CH$_{2}$NH(ads) → CHNH(ads) + H(ads) on the Rh(111) surface / r²SCAN+rVV10//rev-vdW-DF2 (remark: the same calculation in rev-vdW-DF2 missed its lab check; the slab's lower magnetic state isn't used) / activation barrier from the adsorbed reactant: 0.39 eV / energy of the transition state relative to the gas-phase reactant: -1.57 eV
dissociation of Ta((CH$_{3}$)$_{3}$CN)* into Ta* and (CH$_{3}$)$_{3}$CN* on Al-terminated Al$_{3}$Ta(110) / optB88-vdW//rev-vdW-DF2 (remark: the same calculation in rev-vdW-DF2 missed its lab check; the saddle has no imaginary mode on a rigid slab; a much lower path may exist; an earlier saddle may be higher) / activation barrier from the adsorbed reactant: 1.62 eV
the reaction cyclo[C(CC)CCC(CH3)(O)CHCH]* → CH3C(O)CHCHC(CC)CC* on Ru(10-11) / RPBE//rev-vdW-DF2 / activation barrier from the adsorbed reactant: 0.92 eV
the reaction AlHI* → AlH* + I* on Al/Sc-terminated Al3Sc(111) / RPBE//rev-vdW-DF2 / activation barrier from the adsorbed reactant: 0.23 eV
SiI$_{2}$N(CH$_{3}$)$_{2}$(a) → SiIN(CH$_{3}$)$_{2}$(a) + I(a) on the Si-terminated (112) face of the tetragonal polymorph of MoSi$_{2}$ / RPBE//rev-vdW-DF2 (remark: the saddle has no imaginary mode on a rigid slab) / activation barrier from the adsorbed reactant: 0.04 eV
reaction cyclo[C(CH3)(SiCl2)CHCHCHCH]* → (MeCp)* + SiCl2* on Si-terminated ZrSi2(021) (axes c < a < b) / RPBE//rev-vdW-DF2 / activation barrier from the adsorbed reactant: 0.60 eV
*SiBr$_{3}$I → *SiBr$_{2}$I + *Br on NbSi$_{2}$(10$\bar{1}$2) (Si-terminated) / r²SCAN+rVV10//rev-vdW-DF2 (remark: the same calculation in rev-vdW-DF2 missed its lab check; only an estimate, as no saddle converged) / activation barrier from the adsorbed reactant: 0.43 eV / energy of the transition state relative to the gas-phase reactant: -0.22 eV
the reaction SiH4* → SiH3* + H* on Mo(110) precovered with 4.5 N(CH3)2 per nm², 1.12 nm² cell / RPBE//rev-vdW-DF2 (remark: the layer rearranges into a higher form than its reference, and a lower one may exist; an adsorbed state may be short-lived; it may split as it lands) / activation barrier from the adsorbed reactant: 0.13 eV
surface reaction (CH3)2NNH2_ads → N(CH3)2_ads + NH2_ads over Ir(111) / rev-vdW-DF2 (remark: this method missed its lab check) / activation barrier from the adsorbed reactant: 0.20 eV / energy of the transition state relative to the gas-phase reactant: -1.65 eV
SiH$_{2}$I* → SiH$_{2}$* + I* on Ni/Si-terminated NiSi(111) / rev-vdW-DF2 (remark: this method missed its lab check) / activation barrier from the adsorbed reactant: 0.18 eV
*(CH$_{3}$)$_{3}$CN → *CH$_{3}$C(CH$_{2}$)(CH$_{3}$)N + *H on TaSi$_{2}$(10$\bar{1}$2) (Si-terminated) / optB88-vdW//rev-vdW-DF2 (remark: the same calculation in rev-vdW-DF2 missed its lab check; the surface itself rearranges) / activation barrier from the adsorbed reactant: 1.68 eV
CH$_{2}$CN* → CHCN* + H* on N/Ti-terminated TiN(100) / rev-vdW-DF2 (remark: this method missed its lab check) / activation barrier from the adsorbed reactant: 1.76 eV
the reaction Al(CH2CHCH2)(N(CH3)2)* → Al(CH2CHCH2)* + N(CH3)2* on Al/Rh-terminated RhAl(110) / rev-vdW-DF2 (remark: this method missed its lab check) / activation barrier from the adsorbed reactant: 0.91 eV
CH$_{3}$CHCH(ads) → CH$_{3}$CCH(ads) + H(ads) on the W(110) surface / r²SCAN+rVV10//rev-vdW-DF2 (remark: the same calculation in rev-vdW-DF2 missed its lab check; the saddle is mainly another motion than the bond's breaking) / activation barrier from the adsorbed reactant: 0.00 eV
the reaction Ti(CH3NCH2)(N(CH3)2)2(Cp)* → Ti(N(CH3)2)2(Cp)* + CH3NCH2* on Si-terminated C49-TiSi2(021) (axes a < c < b) / rev-vdW-DF2 (remark: this method missed its lab check) / activation barrier from the adsorbed reactant: 0.98 eV
surface reaction cyclo[CH(SiH$_{2}$)CHCHCHCH](ads) → Cp(ads) + SiH$_{2}$(ads) on Si-terminated PtSi(011) in the b < a < c setting / optB88-vdW//rev-vdW-DF2 (remark: the same calculation in rev-vdW-DF2 missed its lab check; a much lower path may exist) / activation barrier from the adsorbed reactant: 1.17 eV
formation of Al(CH$_{3}$CH(CH$_{2}$)CH$_{3}$)3* and F* from Al(CH$_{3}$CH(CH$_{2}$)CH$_{3}$)3F* on the Al$_{3}$Ti(110) slab terminated by Al atoms / rev-vdW-DF2 (remark: this method missed its lab check; only an estimate, as no saddle converged) / activation barrier from the adsorbed reactant: 0.79 eV
the reaction HCOOH* → CHOH* + O* on Cu(111) / r²SCAN+rVV10//rev-vdW-DF2 (remark: the same calculation in rev-vdW-DF2 missed its lab check) / activation barrier from the adsorbed reactant: 1.74 eV / energy of the transition state relative to the gas-phase reactant: 1.12 eV
decomposition of adsorbed CH$_{3}$OH to adsorbed CH$_{3}$ and adsorbed OH on the Co(0001) surface / RPBE//rev-vdW-DF2 (remark: the path may rise further; a lower path, on which other bonds change too, may exist; only an estimate, as no saddle converged) / activation barrier from the adsorbed reactant: 1.22 eV / energy of the transition state relative to the gas-phase reactant: 1.22 eV
reaction HMe-amd* → Me-amd* + H* on Al/Co-terminated CoAl(110), HMe-amd: N,N'-dimethylacetamidine, Me-amd: N,N'-dimethylacetamidinate / optB88-vdW//rev-vdW-DF2 (remark: the same calculation in rev-vdW-DF2 missed its lab check) / activation barrier from the adsorbed reactant: 0.72 eV / energy of the transition state relative to the gas-phase reactant: -1.08 eV
reaction Ni(EtCp)* → Ni(cyclo[C(CHCH3)CHCHCHCH])* + H* on Si-terminated NiSi2(111) / rev-vdW-DF2 (remark: this method missed its lab check) / activation barrier from the adsorbed reactant: 0.93 eV
reaction Al(CH2CHCH2)(N(CH3)2)2* → Al(N(CH3)2)2* + CH2CHCH2* on Al/Ir-terminated IrAl(110) / rev-vdW-DF2 (remark: this method missed its lab check) / activation barrier from the adsorbed reactant: 0.60 eV / energy of the transition state relative to the gas-phase reactant: -2.99 eV
the reaction CH3* → CH2* + H* on Sc/Si-terminated ScSi(010) (axes c < a < b) / r²SCAN+rVV10//rev-vdW-DF2 (remark: the same calculation in rev-vdW-DF2 missed its lab check; the program warned about an electronic state) / activation barrier from the adsorbed reactant: 1.73 eV
SiHCl* → SiCl* + H* on Si/Ti-terminated Ti$_{5}$Si$_{3}$(0001) / r²SCAN+rVV10//rev-vdW-DF2 (remark: the same calculation in rev-vdW-DF2 missed its lab check; run without spin, with rev-vdW-DF2's change with spin added; the program warned about an electronic state; the barrier may be too low, as DFT didn't follow the whole path) / activation barrier from the adsorbed reactant: 0.81 eV